Calculated properties

At the r²SCAN level, CaCuGe<sub>2</sub>O<sub>6</sub> (space group C2/c, #15) shows a magnetization M of 0.00 μB/atom.

At the r2SCAN+rVV10 level, HfTeS (space group P3m1, #156) shows an exfoliation energy normalised by in-plane area of 18.3 meV/Å².

According to r2SCAN+rVV10, Sr4Bi2O (space group I4mm) has a theoretical smallest valence-to-conduction band separation at the same k-point of 1.39 eV.

At the r²SCAN level, the (10-1) surface of Co3Sn5Si (space group C2/m) shows a surface energy σ of 0.83 J m⁻².

According to r2SCAN+U, Mg<sub>4</sub>Mo<sub>3</sub>O<sub>12</sub> (space group Pnma, #62) has a bulk elastic modulus of 99 GPa.

According to r²SCAN, ZrSnO<sub>4</sub> (space group Cmmm, #65) has an ε<sub>s</sub> of 18.4.

At the r²SCAN level, Ni<sub>8</sub>Ga (space group I4/mmm, #139) shows a shear elastic modulus of 95 GPa and a Young's modulus of 248 GPa.

According to r²SCAN, the Er<sub>2</sub>Co<sub>2</sub>Sn(061) surface (space group Cmmm, #65) has a vacuum work function of 3.63 eV.